Simulation summary

compound; space group; case; functional; remark; result
baddeleyite-type HfO2; -; barium atom occupying a hafnium lattice site (Ba_Hf), charge state -2; r2SCAN; "such values missed their lab check, which had only other elements; the frozen core may make Hf's shifts 10 to 20% too large"; "initial-state chemical shift of the hafnium 4f binding energy for one atom 3.4 Å from the centre of the defect, referenced to the perfect lattice -0.60 eV; hafnium 4f initial-state core-level shift (CLS) in binding energy with respect to the pristine crystal, for the one atom with the lower value among 2 inequivalent types 3.5 Å from the center of the defect -0.51 eV; initial-state chemical shift of the hafnium 4f binding energy, referenced to the perfect lattice, for the atom with the higher value of 2 distinct kinds lying 3.5 Å from the centre of the defect -0.34 eV; initial-state Hf 4f core-level binding energy shift relative to pristine bulk for an atom 3.6 Å from the defect center (3rd highest value among 3 inequivalent site types at that distance) -0.50 eV; mean initial-state Hf 4f binding energy shift from the pristine crystal for 2 atoms at 3.6 Å from the defect centre, 2nd highest in value of 3 inequivalent sets there -0.41 eV; initial-state Hf 4f core-level binding-energy shift relative to the perfect crystal (single atom 3.6 Å from the defect center, highest value among 3 inequivalent sites at that distance) -0.35 eV"
HfZrO4; Pc; Y on Hf's site, polar orthorhombic phase, Hf and Zr in alternate (001) planes, charge -1; r2SCAN; "such values missed their lab check, which had only other elements; the frozen core may make Hf's shifts 10 to 20% too large"; "initial-state chemical shift of the hafnium 4f binding energy for one atom 3.5 Å from the centre of the defect, referenced to the perfect lattice -0.17 eV; initial-state chemical shift of the hafnium 4f binding energy for one atom 3.6 Å from the centre of the defect, referenced to the perfect lattice -0.19 eV; initial-state chemical shift of the hafnium 4f binding energy for one atom 3.8 Å from the centre of the defect, referenced to the perfect lattice -0.21 eV"